Relaxed structures from a DFT study of the reaction Ga(C2H5)3(g) → Ga(C2H5)2* + C2H5* (dissociative adsorption; Ga(C2H5)2 goes to the N atom and C2H5 to the In atom) at two bonded surface atoms (bare In and bare N) on clean InN(10-10)

They can include metastable forms and reference structures, such as a clean host or a free molecule. Learned potentials proposed many of the starting structures, and made any amorphous part.

A slab (C6GaH31In48N48), relaxed in r2SCAN+rVV10 with the first 48 atoms held:
134
Lattice="14.1508 0 0 0 11.4112 0 0 0 27.5" pbc="T T F"
H 0 5.147 6
H 3.538 5.147 6
H 7.075 5.147 6
H 10.613 5.147 6
H 0 10.852 6
H 3.538 10.852 6
H 7.075 10.852 6
H 10.613 10.852 6
H 0 2.487 6.701
H 3.538 2.487 6.701
H 7.075 2.487 6.701
H 10.613 2.487 6.701
H 0 8.193 6.701
H 3.538 8.193 6.701
H 7.075 8.193 6.701
H 10.613 8.193 6.701
In 0 0 7.658
In 3.538 0 7.658
In 7.075 0 7.658
In 10.613 0 7.658
N 0 2.165 7.658
N 3.538 2.165 7.658
N 7.075 2.165 7.658
N 10.613 2.165 7.658
In 0 5.706 7.658
In 3.538 5.706 7.658
In 7.075 5.706 7.658
In 10.613 5.706 7.658
N 0 7.87 7.658
N 3.538 7.87 7.658
N 7.075 7.87 7.658
N 10.613 7.87 7.658
In 1.769 2.853 8.68
In 5.307 2.853 8.68
In 8.844 2.853 8.68
In 12.382 2.853 8.68
N 1.769 5.018 8.68
N 5.307 5.018 8.68
N 8.844 5.018 8.68
N 12.382 5.018 8.68
In 1.769 8.558 8.68
In 5.307 8.558 8.68
In 8.844 8.558 8.68
In 12.382 8.558 8.68
N 1.769 10.723 8.68
N 5.307 10.723 8.68
N 8.844 10.723 8.68
N 12.382 10.723 8.68
N 1.764 2.128 10.7
N 5.309 2.13 10.701
N 8.847 2.129 10.702
N 12.38 2.132 10.708
In 1.773 5.66 10.738
In 5.305 5.663 10.727
In 8.839 5.659 10.738
In 12.382 5.656 10.734
N 1.78 7.838 10.708
N 5.306 7.836 10.699
N 8.837 7.838 10.706
N 12.384 7.836 10.703
In 1.769 11.358 10.736
In 5.306 11.359 10.735
In 8.845 11.359 10.736
In 12.382 11.363 10.737
In 0 2.845 11.701
In 3.534 2.84 11.685
In 7.081 2.837 11.693
In 10.61 2.844 11.707
In 3.553 8.549 11.72
In 0.005 8.552 11.695
In 7.063 8.554 11.711
In 10.612 8.555 11.692
N 0.002 4.998 11.761
N 3.55 4.997 11.776
N 7.059 4.992 11.773
N 10.61 4.997 11.757
N 0 10.706 11.766
N 3.539 10.702 11.76
N 7.076 10.707 11.761
N 10.614 10.709 11.768
N 0.004 2.116 13.788
N 3.521 2.108 13.753
N 7.098 2.111 13.775
N 10.599 2.12 13.797
N 0 7.822 13.778
N 3.572 7.83 13.8
N 7.047 7.827 13.778
N 10.622 7.824 13.772
In 3.526 5.677 13.866
In 7.072 5.675 13.858
In 10.618 5.671 13.867
In 14.145 5.668 13.874
In 0.004 11.37 13.884
In 3.541 11.355 13.873
In 7.077 11.355 13.877
In 10.607 11.372 13.888
In 5.307 2.891 14.541
In 1.779 8.693 14.542
In 8.839 8.684 14.533
In 12.384 8.713 14.545
In 1.77 3.001 14.561
In 8.839 3.014 14.588
In 12.38 2.994 14.552
In 5.318 8.709 14.707
N 1.766 5.027 14.81
N 8.84 5.046 14.799
N 12.379 5.016 14.817
N 1.772 10.714 14.817
N 8.843 10.704 14.818
N 12.382 10.733 14.824
N 5.308 10.762 14.84
N 5.294 4.951 14.855
H 6.415 7.383 16.372
H 3.527 2.603 16.529
H 4.585 7.432 16.466
Ga 5.355 5.141 16.88
H 6.794 2.99 16.982
H 7.83 4.412 17.036
C 5.528 7.174 16.991
H 2.792 4.983 17.195
C 6.907 3.991 17.446
C 3.478 2.968 17.572
C 3.641 4.482 17.669
H 2.524 2.596 17.966
H 4.271 2.426 18.095
C 5.608 7.881 18.338
H 5.616 8.972 18.263
H 3.628 4.768 18.727
H 6.516 7.583 18.865
C 7.001 3.823 18.963
H 4.762 7.599 18.968
H 7.814 3.158 19.271
H 6.076 3.422 19.385
H 7.175 4.788 19.447

A slab (C6GaH31In48N48), relaxed in r2SCAN+rVV10 with the first 48 atoms held:
134
Lattice="14.1508 0 0 0 11.4112 0 0 0 27.5" pbc="T T F"
H 0 5.147 6
H 3.538 5.147 6
H 7.075 5.147 6
H 10.613 5.147 6
H 0 10.852 6
H 3.538 10.852 6
H 7.075 10.852 6
H 10.613 10.852 6
H 0 2.487 6.701
H 3.538 2.487 6.701
H 7.075 2.487 6.701
H 10.613 2.487 6.701
H 0 8.193 6.701
H 3.538 8.193 6.701
H 7.075 8.193 6.701
H 10.613 8.193 6.701
In 0 0 7.658
In 3.538 0 7.658
In 7.075 0 7.658
In 10.613 0 7.658
N 0 2.165 7.658
N 3.538 2.165 7.658
N 7.075 2.165 7.658
N 10.613 2.165 7.658
In 0 5.706 7.658
In 3.538 5.706 7.658
In 7.075 5.706 7.658
In 10.613 5.706 7.658
N 0 7.87 7.658
N 3.538 7.87 7.658
N 7.075 7.87 7.658
N 10.613 7.87 7.658
In 1.769 2.853 8.68
In 5.307 2.853 8.68
In 8.844 2.853 8.68
In 12.382 2.853 8.68
N 1.769 5.018 8.68
N 5.307 5.018 8.68
N 8.844 5.018 8.68
N 12.382 5.018 8.68
In 1.769 8.558 8.68
In 5.307 8.558 8.68
In 8.844 8.558 8.68
In 12.382 8.558 8.68
N 1.769 10.723 8.68
N 5.307 10.723 8.68
N 8.844 10.723 8.68
N 12.382 10.723 8.68
N 1.768 2.132 10.703
N 5.308 2.129 10.7
N 8.842 2.133 10.707
N 12.384 2.127 10.703
In 1.771 5.656 10.736
In 5.308 5.666 10.726
In 8.847 5.656 10.735
In 12.386 5.658 10.737
N 1.768 7.834 10.7
N 5.308 7.841 10.699
N 8.838 7.835 10.706
N 12.38 7.838 10.71
In 1.765 11.362 10.736
In 5.307 11.362 10.734
In 8.846 11.361 10.737
In 12.382 11.356 10.739
In 0 2.844 11.7
In 3.541 2.833 11.697
In 7.069 2.836 11.705
In 10.616 2.846 11.695
In 0.004 8.548 11.707
In 10.606 8.546 11.71
In 3.538 8.564 11.688
In 7.07 8.561 11.704
N 0.004 4.998 11.769
N 3.55 4.988 11.76
N 7.067 4.991 11.76
N 10.615 5 11.766
N 0 10.701 11.768
N 3.536 10.716 11.763
N 7.076 10.714 11.766
N 10.612 10.699 11.766
N 3.541 7.826 13.741
N 0.004 2.106 13.784
N 3.542 2.121 13.78
N 7.057 2.119 13.797
N 10.619 2.102 13.775
In 3.525 5.683 13.837
In 7.11 5.684 13.837
N 0.009 7.82 13.794
N 7.061 7.832 13.775
N 10.598 7.822 13.799
In 0.008 5.664 13.886
In 10.623 5.665 13.883
In 0.004 11.359 13.886
In 3.54 11.367 13.883
In 7.069 11.363 13.886
In 10.61 11.357 13.883
In 8.849 2.978 14.536
In 12.384 2.99 14.547
In 1.769 2.99 14.554
In 5.292 2.952 14.614
In 1.789 8.69 14.578
In 5.29 8.69 14.591
In 8.825 8.698 14.594
In 12.382 8.695 14.555
N 1.786 5.015 14.816
N 5.326 5.037 14.811
N 8.847 4.997 14.796
N 12.39 5.011 14.824
N 1.773 10.717 14.824
N 5.304 10.722 14.83
N 8.84 10.728 14.83
N 12.382 10.717 14.822
H 8.187 7.031 16.338
H 3.056 6.862 16.495
H 4.442 7.95 16.666
H 3.562 3.459 16.841
Ga 5.237 5.434 16.792
H 5.241 2.859 16.931
C 3.989 7.011 17.057
C 7.689 7.155 17.314
H 6.996 8.004 17.253
C 4.527 3.617 17.351
H 7.698 5.015 17.502
C 6.995 5.838 17.664
H 8.472 7.435 18.026
C 3.693 7.245 18.54
H 6.765 5.836 18.737
H 3.08 8.132 18.723
C 4.384 3.294 18.837
H 4.042 2.273 19.031
H 3.16 6.388 18.957
H 4.616 7.361 19.114
H 3.664 3.974 19.297
H 5.335 3.429 19.357

A slab (C6GaH31In48N48), relaxed in r2SCAN+rVV10 with the first 48 atoms held:
134
Lattice="14.1508 0 0 0 11.4112 0 0 0 27.5" pbc="T T F"
H 0 5.147 6
H 3.538 5.147 6
H 7.075 5.147 6
H 10.613 5.147 6
H 0 10.852 6
H 3.538 10.852 6
H 7.075 10.852 6
H 10.613 10.852 6
H 0 2.487 6.701
H 3.538 2.487 6.701
H 7.075 2.487 6.701
H 10.613 2.487 6.701
H 0 8.193 6.701
H 3.538 8.193 6.701
H 7.075 8.193 6.701
H 10.613 8.193 6.701
In 0 0 7.658
In 3.538 0 7.658
In 7.075 0 7.658
In 10.613 0 7.658
N 0 2.165 7.658
N 3.538 2.165 7.658
N 7.075 2.165 7.658
N 10.613 2.165 7.658
In 0 5.706 7.658
In 3.538 5.706 7.658
In 7.075 5.706 7.658
In 10.613 5.706 7.658
N 0 7.87 7.658
N 3.538 7.87 7.658
N 7.075 7.87 7.658
N 10.613 7.87 7.658
In 1.769 2.853 8.68
In 5.307 2.853 8.68
In 8.844 2.853 8.68
In 12.382 2.853 8.68
N 1.769 5.018 8.68
N 5.307 5.018 8.68
N 8.844 5.018 8.68
N 12.382 5.018 8.68
In 1.769 8.558 8.68
In 5.307 8.558 8.68
In 8.844 8.558 8.68
In 12.382 8.558 8.68
N 1.769 10.723 8.68
N 5.307 10.723 8.68
N 8.844 10.723 8.68
N 12.382 10.723 8.68
N 1.765 2.129 10.702
N 5.307 2.13 10.705
N 8.848 2.129 10.702
N 12.382 2.133 10.709
In 1.773 5.66 10.736
In 5.307 5.662 10.725
In 8.84 5.66 10.737
In 12.382 5.658 10.73
N 1.779 7.839 10.708
N 5.307 7.836 10.701
N 8.834 7.839 10.708
N 12.382 7.838 10.702
In 1.769 11.359 10.736
In 5.306 11.36 10.735
In 8.844 11.359 10.736
In 12.382 11.365 10.737
In 0.002 2.844 11.706
In 3.531 2.836 11.693
In 7.082 2.836 11.693
In 10.611 2.844 11.706
In 0.003 8.556 11.692
In 3.553 8.554 11.717
In 7.06 8.554 11.717
In 10.61 8.557 11.692
N 0.001 4.997 11.753
N 3.551 4.992 11.768
N 7.062 4.992 11.768
N 10.612 4.997 11.753
N 0 10.71 11.768
N 3.538 10.707 11.763
N 7.075 10.707 11.763
N 10.613 10.71 11.768
N 0.012 2.121 13.796
N 3.514 2.105 13.776
N 7.099 2.105 13.776
N 10.601 2.122 13.796
N 3.569 7.829 13.791
N 7.044 7.829 13.792
N 10.621 7.826 13.772
N 14.143 7.827 13.772
In 3.534 5.678 13.852
In 7.08 5.677 13.851
In 10.626 5.673 13.86
In 14.138 5.674 13.859
In 3.538 11.349 13.882
In 7.075 11.349 13.881
In 0.006 11.374 13.887
In 10.606 11.374 13.888
In 5.307 2.888 14.532
In 1.773 8.683 14.539
In 8.839 8.684 14.539
In 12.382 8.72 14.544
In 1.772 3.014 14.584
In 8.84 3.014 14.585
In 12.382 2.994 14.552
In 5.307 8.697 14.717
N 5.307 4.948 14.832
N 1.765 5.046 14.784
N 8.849 5.046 14.784
N 12.382 5.017 14.815
N 1.769 10.704 14.82
N 8.844 10.704 14.82
N 12.382 10.739 14.825
N 5.306 10.752 14.844
H 4.398 7.337 16.446
H 6.224 7.343 16.46
H 2.797 4.543 16.903
Ga 5.313 5.056 16.866
H 6.955 3.086 16.995
H 7.845 4.603 16.961
C 5.308 7.095 17.027
H 3.723 3.05 17.068
C 3.641 4.093 17.436
C 6.994 4.104 17.432
H 5.295 8.883 18.318
C 5.294 7.791 18.383
C 7.208 3.982 18.942
C 3.364 4.07 18.94
H 4.41 7.498 18.951
H 6.167 7.498 18.969
H 2.437 3.544 19.19
H 8.15 3.485 19.195
H 3.267 5.087 19.331
H 6.407 3.419 19.425
H 7.233 4.97 19.411
H 4.168 3.589 19.5
